Cu2InBTeSe3 in P1
functional: r2SCAN+SOC
remark: doubtful: it includes the strain energy of another functional's geometry
formation energy referenced to the I4̄ phases of Cu₂InBSe₄ and Cu₂InBTe₄: 14.19 meV/atom